Simulation summary

r²SCAN gives an O atom (bonded to 3 Ga; 3.26 Å from the defect) at an O vacancy (charge +2; the missing O was bonded to 3 Ga; nearest metals Ga at 1.8 Å, Ga at 2.3 Å, Ga at 2.4 Å, Ga at 2.5 Å and In at 3.5 Å) in amorphous In-Ga oxide (In:Ga = 1:5) (remark: not checked against measurements; a learned potential made the glass; without the cell's charged background, about 0.2 eV higher per unit of positive charge; with the core hole its sign may differ) an initial-state contribution to the O 1s binding energy shift from the average over O atoms in the defect-free film of -0.25 eV and an initial-state ΔBE(O 1s) vs. the same atom without the defect of 0.26 eV.

r²SCAN gives an O atom (of a hydroxyl; neighbours Zn at 2.00 Å (which has 4 O), In at 2.32 Å (6 O), In at 2.46 Å (6 O); H at 0.969 Å; 0.97 Å from the defect) at an O vacancy holding two H (charge +2; as one H on metal and a hydroxyl; the missing O was bonded to 1 In and 2 Zn; nearest metals Zn at 1.7 Å, In at 2.1 Å, Zn at 2.5 Å, In at 3.4 Å and In at 3.5 Å) in non-crystalline In-Zn oxide of metal composition In:Zn = 2:1 (remark: not checked against measurements; a learned potential made the glass; without the cell's charged background, about 0.2 eV higher per unit of positive charge; with the core hole its sign may differ) an initial-state contribution to the O 1s binding energy shift from the average over O atoms in the defect-free film of 1.30 eV and an initial-state ΔBE(O 1s) vs. the same atom without the defect of 1.69 eV.

r²SCAN predicts that an O atom (bonded to 2 Ga and 1 Zn; 3.13 Å from the defect) at interstitial H (charge -1; as H on metal; nearest metals Zn at 1.6 Å, Zn at 1.8 Å, Ga at 2.9 Å, Zn at 3.2 Å and Zn at 3.3 Å) in non-crystalline Ga-Zn oxide of metal composition Ga:Zn = 1:1 (remark: not checked against measurements; a learned potential made the glass; usually not the lowest form at this charge; without the cell's charged background, about 0.2 eV higher per unit of positive charge; with the core hole its sign may differ) has an initial-state contribution to the O 1s binding energy shift from the average over O atoms in the defect-free film of 0.56 eV and an initial-state ΔBE(O 1s) vs. the same atom without the defect of 0.17 eV.

r²SCAN predicts that an O atom (bonded to 1 Ga and 2 Zn; 3.91 Å from the defect) at interstitial H (charge -1; as a hydroxyl; nearest metals Zn at 2.6 Å, Zn at 2.6 Å, Zn at 2.6 Å, Ga at 2.6 Å and Zn at 2.8 Å) in amorphous In-Ga-Zn oxide (In:Ga:Zn = 1:3:6) (remark: not checked against measurements; a learned potential made the glass; it may ionize in a larger cell; metals trap two of the electrons, and in HSE06 such forms are almost never as stable as charge +1; includes a lasting rearrangement of the glass; without the cell's charged background, about 0.2 eV higher per unit of positive charge; with the core hole its sign may differ) has an initial-state contribution to the O 1s binding energy shift from the average over O atoms in the defect-free film of -0.69 eV and an initial-state ΔBE(O 1s) vs. the same atom without the defect of -0.31 eV.

r²SCAN gives an O atom (bonded to 1 In, 1 Ga and 1 Zn; 3.91 Å from the defect) at interstitial H (charge -1; as H on metal; nearest metals In at 1.7 Å, Ga at 1.8 Å, Ga at 2.5 Å, Zn at 3.1 Å and Ga at 3.4 Å) in amorphous In-Ga-Zn-O (In:Ga:Zn = 1:2:1) (remark: not checked against measurements; a learned potential made the glass; usually not the lowest form at this charge; includes a lasting rearrangement of the glass; without the cell's charged background, about 0.2 eV higher per unit of positive charge; with the core hole its sign may differ) an initial-state contribution to the O 1s binding energy shift from the average over O atoms in the defect-free film of -0.42 eV and an initial-state ΔBE(O 1s) vs. the same atom without the defect of -0.27 eV.

r²SCAN gives an O atom (bonded to 2 In and 2 Zn; 2.48 Å from the defect) at interstitial H (charge -1; as H on metal; nearest metals In at 1.8 Å, Zn at 1.9 Å, In at 2.8 Å, Zn at 2.9 Å and In at 2.9 Å) in non-crystalline In-Zn oxide of metal composition In:Zn = 5:1 (remark: not checked against measurements; a learned potential made the glass; usually not the lowest form at this charge; without the cell's charged background, about 0.2 eV higher per unit of positive charge; with the core hole its sign may differ) an initial-state contribution to the O 1s binding energy shift from the average over O atoms in the defect-free film of 0.43 eV and an initial-state ΔBE(O 1s) vs. the same atom without the defect of -0.04 eV.

r²SCAN gives an O atom (bonded to 3 In; 2.67 Å from the defect) at an O vacancy with one H 2.3 Å away (charge +1; as H on metal; the missing O was bonded to 1 In, 1 Ga and 2 Zn; the metals nearest to the vacant site are Ga at 2.0 Å, Zn at 2.2 Å, Zn at 2.4 Å, In at 3.0 Å and Ga at 3.1 Å) in a-InGaZnO4 (remark: not checked against measurements; a learned potential made the glass; without the cell's charged background, about 0.2 eV higher per unit of positive charge; with the core hole its sign may differ) an initial-state contribution to the O 1s binding energy shift from the average over O atoms in the defect-free film of -0.26 eV and an initial-state ΔBE(O 1s) vs. the same atom without the defect of 0.03 eV.

r²SCAN predicts that an O atom (bonded to 3 Ga; 2.72 Å from the defect) at an O vacancy holding one H (charge -1; as H on metal; the missing O was bonded to 3 Ga; nearest metals Ga at 1.6 Å, Ga at 1.7 Å, Ga at 2.1 Å, Ga at 3.2 Å and Ga at 3.6 Å) in amorphous Ga-Zn oxide (Ga:Zn = 5:1) (remark: not checked against measurements; a learned potential made the glass; metals trap two of the electrons; without the cell's charged background, about 0.2 eV higher per unit of positive charge; with the core hole its sign may differ) has an initial-state contribution to the O 1s binding energy shift from the average over O atoms in the defect-free film of -0.20 eV and an initial-state ΔBE(O 1s) vs. the same atom without the defect of -0.23 eV.

r²SCAN predicts that an O atom (bonded to 3 In and 1 Zn; 2.71 Å from the defect) at an O vacancy (charge +2; the missing O was bonded to 2 In and 2 Zn; nearest metals In at 2.2 Å, Zn at 2.5 Å, Zn at 2.5 Å, Zn at 2.9 Å and Zn at 3.2 Å) in amorphous In-Ga-Zn-O (In:Ga:Zn = 5:1:6) (remark: not checked against measurements; a learned potential made the glass; includes a lasting rearrangement of the glass; without the cell's charged background, about 0.2 eV higher per unit of positive charge; with the core hole its sign may differ) has an initial-state contribution to the O 1s binding energy shift from the average over O atoms in the defect-free film of -0.37 eV and an initial-state ΔBE(O 1s) vs. the same atom without the defect of 0.07 eV.

r²SCAN predicts that an O atom (bonded to 3 Ga; to 2 Ga and 1 Zn without the defect; 3.12 Å from the defect) at an O vacancy (charge +2; the missing O was bonded to 2 Ga and 1 Zn; nearest metals Ga at 2.3 Å, Ga at 2.5 Å, Ga at 2.6 Å, Zn at 3.1 Å and Ga at 3.4 Å) in non-crystalline Ga-Zn oxide of metal composition Ga:Zn = 2:1 (remark: not checked against measurements; a learned potential made the glass; without the cell's charged background, about 0.2 eV higher per unit of positive charge; with the core hole its sign may differ) has an initial-state contribution to the O 1s binding energy shift from the average over O atoms in the defect-free film of -0.18 eV and an initial-state ΔBE(O 1s) vs. the same atom without the defect of 0.11 eV.

r²SCAN predicts that an O atom (bonded to 3 Ga; 1.97 Å from the defect) at interstitial H (charge +1; as a hydroxyl; nearest metals Ga at 2.5 Å, Ga at 2.6 Å, Ga at 2.6 Å, Ga at 3.1 Å and Ga at 3.2 Å) in amorphous In-Ga-Zn-O (In:Ga:Zn = 1:4:1) (remark: not checked against measurements; a learned potential made the glass; without the cell's charged background, about 0.2 eV higher per unit of positive charge; with the core hole its sign may differ) has an initial-state contribution to the O 1s binding energy shift from the average over O atoms in the defect-free film of 0.38 eV and an initial-state ΔBE(O 1s) vs. the same atom without the defect of 0.41 eV.

r²SCAN predicts that an O atom (bonded to 4 Zn; 3.97 Å from the defect) at interstitial H (charge +1; as a hydroxyl; nearest metals Zn at 2.4 Å, Zn at 2.4 Å, Zn at 2.6 Å, Zn at 2.6 Å and In at 2.7 Å) in amorphous In-Zn oxide (In:Zn = 1:5) (remark: not checked against measurements; a learned potential made the glass; without the cell's charged background, about 0.2 eV higher per unit of positive charge; with the core hole its sign may differ) has an initial-state contribution to the O 1s binding energy shift from the average over O atoms in the defect-free film of 0.15 eV and an initial-state ΔBE(O 1s) vs. the same atom without the defect of 0.12 eV.

r²SCAN predicts that an O atom (bonded to 1 In and 4 Zn; 3.18 Å from the defect) at an O vacancy (charge +2; the missing O was bonded to 2 In and 2 Zn; nearest metals In at 2.2 Å, Zn at 2.2 Å, In at 2.3 Å, Zn at 2.8 Å and Zn at 3.4 Å) in non-crystalline In-Zn oxide of metal composition In:Zn = 1:2 (remark: not checked against measurements; a learned potential made the glass; without the cell's charged background, about 0.2 eV higher per unit of positive charge; with the core hole its sign may differ) has an initial-state contribution to the O 1s binding energy shift from the average over O atoms in the defect-free film of -0.11 eV and an initial-state ΔBE(O 1s) vs. the same atom without the defect of 0.00 eV.

r²SCAN gives an O vacancy (charge +2) in non-crystalline In-Ga oxide of metal composition In:Ga = 1:2 (remark: not checked against measurements; a learned potential made the glass; without the cell's charged background, about 0.2 eV higher per unit of positive charge; with the core hole its sign may differ; some sites include a lasting rearrangement of the glass) an average over 37 defect sites of the mean initial-state O 1s core-level binding-energy shift of O atoms within 4 Å of the defect, relative to the same atoms without the defect of 0.18 eV, an initial-state O 1s binding energy shift (averaged over O atoms within 4 Å of the defect, relative to the same atoms in the defect-free structure, minimum of 37 sites) of -0.07 eV and an O 1s core-level shift ΔEB in the initial-state approximation, averaged over all O within 4 Å of the defect and referenced to those atoms without the defect (highest value among 37 sites) of 0.47 eV.

r²SCAN gives an O atom (neighbours Zn at 1.91 Å (which has 4 O), Zn at 2.02 Å (5 O), In at 2.07 Å (3 O); 3.0 Å from the defect) at an O vacancy holding one H (charge -1; as H on metal; the missing O was bonded to 3 In and 1 Zn; nearest metals Zn at 1.8 Å, In at 1.9 Å, Zn at 2.0 Å, In at 2.8 Å and In at 3.7 Å) in non-crystalline In-Zn oxide of metal composition In:Zn = 1:3 (remark: not checked against measurements; a learned potential made the glass; it may ionize in a larger cell; metals trap two of the electrons, and in HSE06 such forms are almost never as stable as charge +1; includes a lasting rearrangement of the glass; without the cell's charged background, about 0.2 eV higher per unit of positive charge; with the core hole its sign may differ) an initial-state contribution to the O 1s binding energy shift from the average over O atoms in the defect-free film of -1.51 eV and an initial-state ΔBE(O 1s) vs. the same atom without the defect of -1.56 eV.

r²SCAN gives an O atom (bonded to 3 In; 2.76 Å from the defect) (the higher in shift of 2 such) at an O vacancy holding one H (charge +1; as H on metal; the missing O was bonded to 2 In and 1 Ga; nearest metals Ga at 1.9 Å, In at 2.1 Å, In at 2.2 Å, In at 3.4 Å and In at 3.6 Å) in non-crystalline In-Ga oxide of metal composition In:Ga = 2:1 (remark: not checked against measurements; a learned potential made the glass; without the cell's charged background, about 0.2 eV higher per unit of positive charge; with the core hole its sign may differ) an initial-state contribution to the O 1s binding energy shift from the average over O atoms in the defect-free film of -0.03 eV and an initial-state ΔBE(O 1s) vs. the same atom without the defect of 0.21 eV.

r²SCAN gives an O atom (bonded to 3 In; 3.22 Å from the defect) at interstitial H (charge -1; as a hydroxyl; nearest metals In at 2.6 Å, In at 2.7 Å, In at 2.7 Å, In at 2.8 Å and In at 2.9 Å) in a-In2O3 (remark: not checked against measurements; a learned potential made the glass; it may ionize in a larger cell; metals trap two of the electrons, and in HSE06 such forms are almost never as stable as charge +1; includes a lasting rearrangement of the glass; without the cell's charged background, about 0.2 eV higher per unit of positive charge; with the core hole its sign may differ) an initial-state contribution to the O 1s binding energy shift from the average over O atoms in the defect-free film of -0.88 eV and an initial-state ΔBE(O 1s) vs. the same atom without the defect of -0.19 eV.

r²SCAN predicts that an O atom (bonded to 1 Ga and 2 Zn; 2.81 Å from the defect) at interstitial H (charge -1; as a hydroxyl; nearest metals Zn at 2.4 Å, Zn at 2.4 Å, Zn at 2.7 Å, Zn at 2.9 Å and Ga at 3.3 Å) in amorphous Ga-Zn oxide (Ga:Zn = 1:2) (remark: not checked against measurements; a learned potential made the glass; metals trap two of the electrons, and in HSE06 such forms are almost never as stable as charge +1; includes a lasting rearrangement of the glass; without the cell's charged background, about 0.2 eV higher per unit of positive charge; with the core hole its sign may differ) has an initial-state contribution to the O 1s binding energy shift from the average over O atoms in the defect-free film of -0.39 eV and an initial-state ΔBE(O 1s) vs. the same atom without the defect of 0.05 eV.

r²SCAN predicts that an O atom (bonded to 2 In and 2 Ga; 2.89 Å from the defect) at interstitial H (charge +1; as a hydroxyl; nearest metals Ga at 2.4 Å, Ga at 2.5 Å, Ga at 2.9 Å, Ga at 2.9 Å and In at 3.4 Å) in amorphous In-Ga-Zn oxide (In:Ga:Zn = 2:3:1) (remark: not checked against measurements; a learned potential made the glass; without the cell's charged background, about 0.2 eV higher per unit of positive charge; with the core hole its sign may differ) has an initial-state contribution to the O 1s binding energy shift from the average over O atoms in the defect-free film of 0.08 eV and an initial-state ΔBE(O 1s) vs. the same atom without the defect of 0.05 eV.

r²SCAN predicts that an O atom (bonded to 3 Ga; 1.76 Å from the defect) at an O vacancy (charge +2; the missing O was bonded to 3 Ga; nearest metals Ga at 1.8 Å, Ga at 2.5 Å, Ga at 2.5 Å, Ga at 2.5 Å and Ga at 3.1 Å) in a-Ga2O3 (remark: not checked against measurements; a learned potential made the glass; includes a lasting rearrangement of the glass; without the cell's charged background, about 0.2 eV higher per unit of positive charge; with the core hole its sign may differ) has an initial-state contribution to the O 1s binding energy shift from the average over O atoms in the defect-free film of 0.87 eV and an initial-state ΔBE(O 1s) vs. the same atom without the defect of 0.76 eV.

r²SCAN gives an O atom (bonded to 4 Zn; 2.40 Å from the defect) at interstitial H (charge -1; as H on metal; nearest metals Zn at 1.9 Å, In at 1.9 Å, Zn at 2.1 Å, Zn at 2.2 Å and In at 3.4 Å) in amorphous In-Ga-Zn-O (In:Ga:Zn = 2:1:3) (remark: not checked against measurements; a learned potential made the glass; usually not the lowest form at this charge; includes a lasting rearrangement of the glass; without the cell's charged background, about 0.2 eV higher per unit of positive charge; with the core hole its sign may differ) an initial-state contribution to the O 1s binding energy shift from the average over O atoms in the defect-free film of 0.03 eV and an initial-state ΔBE(O 1s) vs. the same atom without the defect of 0.08 eV.